optB88-vdW gives SrN2O6 [Pa-3, No. 205] a ΔEf of -1.24 eV atom⁻¹. Experimentally, SrN2O6 (Pa-3) has a formation enthalpy of -233.8 kcal/mol (298 K).